Simulation summary

| compound | symmetry | system | functional | remark | result |
|---|---|---|---|---|---|
| SrZnBi2 | I4/mmm | N interstitial (N_i) | r2SCAN+rVV10 | - | binding energy of a single interstitial N atom -1.08 eV; lattice volume expansion due to a single nitrogen interstitial 23.0 Å3; difference in total cell magnetic moment (with minus without one interstitial N atom) 0.00 μB |
| Y4HfN5 | I4/m | N interstitial (N_i) | DFT-r2SCAN | - | binding energy of a single interstitial N atom -1.00 eV; lattice volume expansion due to a single nitrogen interstitial 11.0 Å3; difference in total cell magnetic moment (with minus without one interstitial N atom) 0.00 μB |
| Hf8C2O | C2/m | N interstitial (N_i) | DFT-r2SCAN | - | binding energy of a single interstitial N atom 3.66 eV; lattice volume expansion due to a single nitrogen interstitial 2.7 Å3; difference in total cell magnetic moment (with minus without one interstitial N atom) 0.00 μB |
| HoNi2Al5 | Immm | N interstitial (N_i) | DFT-r2SCAN | 4f moments left out | binding energy of a single interstitial N atom 0.83 eV; lattice volume expansion due to a single nitrogen interstitial 4.6 Å3; difference in total cell magnetic moment (with minus without one interstitial N atom) 0.00 μB |
| NiIr2 | Immm | N interstitial (N_i) | BEEF-vdW | - | binding energy of a single interstitial N atom -2.43 eV; lattice volume expansion due to a single nitrogen interstitial 8.1 Å3; difference in total cell magnetic moment (with minus without one interstitial N atom) 0.00 μB |
| Co8Ga | I4/mmm | interstitial N | DFT-r2SCAN | - | binding energy of a single interstitial N atom -1.04 eV; lattice volume expansion due to a single nitrogen interstitial 6.7 Å3; difference in total cell magnetic moment (with minus without one interstitial N atom) -0.73 μB |
| G-La2Si2O7 | P21/c | interstitial N | DFT-r2SCAN | with one O atom pushed out of its site, with the framework broken | binding energy of a single interstitial N atom -3.89 eV |
| Fe9Co7 | Pm-3m | N interstitial (N_i) | DFT-r2SCAN | - | binding energy of a single interstitial N atom -1.32 eV; lattice volume expansion due to a single nitrogen interstitial 9.1 Å3; difference in total cell magnetic moment (with minus without one interstitial N atom) -0.50 μB |